Computed values

Task: estimate the PET-OMat-S+D3(BJ) (machine-learned potential) result for CdS3Zn2 in P6_3mc, hexagonal.
Answer: formation enthalpy -0.8 eV per atom

Q: What does TPSS give for CaLuSeTe in R3m, rhombohedral (remark: doubtful: it includes the strain energy of another functional's geometry)?
A: The formation enthalpy is -1.7 eV per atom.

Q: What does r2SCAN meta-GGA give for Ag3Pt2 in R-3m, rhombohedral?
A: The formation enthalpy is -0.1 eV per atom.

Q: What does r2SCAN meta-GGA give for Al2InBNP3 in Cm?
A: The formation enthalpy is -0.4 eV per atom.

Q: What does PET-OMat-S (machine-learned potential) give for CMoNTi in P2/m, monoclinic?
A: The formation enthalpy is -0.7 eV per atom.

Q: What does r2SCAN meta-GGA give for Ag2B2SSeTe2 in C2, monoclinic?
A: The formation enthalpy is 0.0 eV per atom.

Task: estimate the AM05 result for SbSc2Te in R-3m, rhombohedral.
Answer: formation enthalpy -1.1 eV per atom

Task: estimate the DFT (PBEsol) result for BiCo2SbZr2 in P-4m2, tetragonal (superlattice period 1 + 1).
Answer: formation enthalpy -0.7 eV per atom